Q: What does PBE give for Pb2SSe (R-3m) (+2% biaxial strain in the (11-20) plane)?
A: The c-axis lattice parameter is 21.60 Å, the density is 7.454 g/cm3, the mean distance to the closest neighbouring atom is 3.044 Å, the minimum distance from Pb to its nearest neighbors is 3.022 Å, the maximum first-shell bond length around lead is 3.148 Å and the perpendicular strain ε_⊥ along the (11-20) normal is -1.434 %.

Task: estimate the PBE result for Ni5CuBi2 (Amm2) (remark: doubtful).
Answer: c-axis lattice parameter 9.975 Å

Task: estimate the PBE result for Pb3Al (P-6m2, no. 187) (remark: doubtful).
Answer: c-axis lattice parameter 10.61 Å

Q: What does PBE give for LuAl3O6 (R3, no. 146) ((11-20) plane strained biaxially by +1.5%)?
A: The c-axis lattice parameter is 13.62 Å, the density is 5.798 g/cm3, the mean distance to the closest neighbouring atom is 1.924 Å, the minimum distance from Lu to its nearest neighbors is 2.140 Å, the maximum first-shell bond length around lutetium is 2.386 Å and the perpendicular strain ε_⊥ along the (11-20) normal is -1.059 %.

Task: estimate the PBE result for W3MoO12 (P4, no. 75) ((001) plane strained biaxially by -0.75%) (remark: doubtful).
Answer: c-axis lattice parameter 8.152 Å

Q: What does PBE+D3(BJ) give for Sn3CuO4 (P4mm, no. 99) ((100) plane strained biaxially by -2.4%)?
A: The c-axis lattice parameter is 4.525 Å, the density is 6.179 g/cm3, the mean distance to the closest neighbouring atom is 2.056 Å, the minimum distance from Cu to its nearest neighbors is 1.954 Å, the maximum first-shell bond length around copper is 1.954 Å and the perpendicular strain ε_⊥ along the (100) normal is 0.540 %.

In experiments on unstrained GeO2 (C4 (rutile) type, P42/mnm), a = 4.4, c = 2.87 Å. In experiments on unstrained GeO2 (α, tetragonal, P42/mnm), the density is 6.239 g/cm³ (293 K).
Q: What does PBEsol give for rutile GeO2 (P42/mnm, no. 136) (-0.8% uniaxial deformation along [100])?
A: The c-axis lattice parameter is 2.890 Å, the density is 6.161 g/cm3, the mean distance to the closest neighbouring atom is 1.886 Å, the minimum distance from Ge to its nearest neighbors is 1.886 Å, the maximum first-shell bond length around germanium is 1.912 Å and the mean transverse normal strain is 0.266 %.

Task: estimate the PBE result for Na2TaBiO6 (P4/mmm) (-2% uniaxial strain along [100]).
Answer: c-axis lattice parameter 8.184 Å, density 6.600 g/cm3, mean distance to the closest neighbouring atom 2.154 Å, minimum distance from Bi to its nearest neighbors 2.000 Å, maximum first-shell bond length around bismuth 2.129 Å and mean transverse normal strain 0.166 %

Task: estimate the PBEsol result for AlB2P2As (P3m1, no. 156) ((10-10) plane strained biaxially by +3%).
Answer: c-axis lattice parameter 9.250 Å, density 3.398 g/cm3, mean distance to the closest neighbouring atom 2.094 Å, minimum distance from Al to its nearest neighbors 2.392 Å, maximum first-shell bond length around aluminum 2.442 Å and perpendicular strain ε_⊥ along the (10-10) normal -1.789 %

Experimentally, unstrained SnO2 (cassiterite, P42/mnm) has a density of 6.95 g/cm³ (single crystal). Experimentally, unstrained SnO2 (rutile, P42/mnm) has a = 4.737, c = 3.186 Å (298 K).
Q: What does PBEsol give for rutile SnO2 (+0.75% uniaxial deformation along [100])?
A: The c-axis lattice parameter is 3.202 Å, the density is 6.875 g/cm3, the mean distance to the closest neighbouring atom is 2.065 Å, the minimum distance from O to its nearest neighbors is 2.065 Å, the maximum first-shell bond length around oxygen is 2.067 Å and the mean transverse normal strain is -0.296 %.

Q: What does LDA give for ScInAlN3 (P3m1, no. 156) ((10-10) plane strained biaxially by -1.5%)?
A: The c-axis lattice parameter is 7.440 Å, the density is 6.172 g/cm3, the mean distance to the closest neighbouring atom is 2.128 Å, the minimum distance from In to its nearest neighbors is 2.232 Å, the maximum first-shell bond length around indium is 2.289 Å and the perpendicular strain ε_⊥ along the (10-10) normal is 0.983 %.

Experiment gives unstrained Mn2Sn (B8, P63/mmc) a = 4.39, c = 5.46 Å.
Q: What does PBE give for Ni2In-type Mn2Sn (P63/mmc, no. 194) (+1% uniaxial deformation along [1-100]) (remark: doubtful)?
A: The c-axis lattice parameter is 5.469 Å and the mean distance to the closest neighbouring atom is 2.645 Å.